When a layer of adsorbed SiF on silicon-terminated CoSi2 (111) (in-plane cell area 1.12 nm²) is calculated with rev-vdW-DF2 (remark: not checked against measurements; at best metastable in rev-vdW-DF2; lies above a mixture of thinner and denser layers in rev-vdW-DF2), the E_f/adsorbate (mean) at 12.6 per nm², gas references HF, SiH4 and H2 is -1.21 eV.
We ran LDA on r2SCAN+rVV10 geometries on a wurtzite AlN(0001) film sandwiched between two Pt(110) electrodes under short-circuit boundary conditions (8-cation-layer film, fcc Pt electrodes strained to the film's lattice, monodomain, sharp interfaces) (remark: the same calculation in HSE06 missed its lab check; an electrode reconstructed) and found that its electron barrier height for polarization directed away from the interface is 3.15 eV, its conduction-band offset from the electrode Fermi level (P toward the interface) is 2.99 eV, its E_F − E_V at the interface that the polarisation points away from is 1.17 eV and its hole barrier height for polarization directed toward the interface is 1.33 eV.
We ran scalar-relativistic MP2 on a pair of neutral Cl and Zr atoms in vacuum (lowest-energy state found, classical scattering from the repulsive branch, as a function of c.m. collision energy) (remark: not checked against measurements; less sure, as one determinant describes the pair poorly) and found that its σ_m at 100 eV is 4.07 Å², its σ_m at 300 eV is 2.45 Å², its σ_m at 1000 eV is 1.20 Å² and its σ_m at 3000 eV is 0.575 Å².
We ran scalar-relativistic r2SCAN on a pair of neutral He and Sc atoms in vacuum (lowest electronic state found, interaction energy divided by the bare nuclear Coulomb repulsion) (remark: not checked against measurements) and found that its interatomic screening function at 1.2 Å separation is 0.0140, its interatomic screening function at 1.3 Å separation is 0.0100, its interatomic screening function at 1.4 Å separation is 0.00716, its interatomic screening function at 1.5 Å separation is 0.00517, its interatomic screening function at 1.6 Å separation is 0.00381 and its interatomic screening function at 1.8 Å separation is 0.00231.
We ran HSE06 on In-Lu co-doped wurtzite AlN with 8.33% In and 8.33% Lu on the cation sites (zero pressure, one Al40In4Lu4N48 SQS, single-domain state) (remark: the same calculation in r2SCAN+rVV10 missed its lab check) and found that its d33 is 6.8 pm/V, its d31 is -2.9 pm/V, its d15 is -3.3 pm/V and its thin-film piezoelectric coefficient d33,f along c, substrate-clamped is 4.82 pm/V.
We ran r2SCAN-D4/SMD//B3LYP-D4 on W-O scission by HOAc (aqueous, WO3 modeled as the cluster WO2(OH)-OWO2OH) (3 extra explicit H2O, [etchant] = 1 M, incoming ligand coordinates to the metal first) (remark: this method missed its lab check; no saddle was found, so a constrained structure stands in for it; includes the metal's uptake of water; the metal may hold too few waters; forms with a further bridge, which can be much lower, were left out) and found that its ΔG(TS3, W–O cleavage) vs. separated reactants at 25 °C is 11.1 kJ mol⁻¹.
We ran harmonic transition-state theory on RPBE//rev-vdW-DF2 on MoOCl2(ads) → MoCl2(ads) + O(ads) on hexagonal MoSi2(10-11) (Si termination) and found that its lg(k_fwd/s⁻¹) at 200 °C is 3.2, its lg(k_fwd/s⁻¹) at 300 °C is 4.9 and its lg(k_fwd/s⁻¹) at 400 °C is 6.1.
We ran optB88-vdW//r2SCAN+rVV10 on Hf(NO3)4 adsorbed on a full inhibitor layer of (dimethylamino)trimethylsilane (bound by SiMe3(NMe2) → SiC5H14N* + ½ H2; 1.9 per nm²), less one molecule per cell, on clean Ru(0001) (A = 1.57 nm² per cell) (remark: not checked against measurements) and found that its energy of molecular adsorption, with negative values meaning bound is -2.53 eV.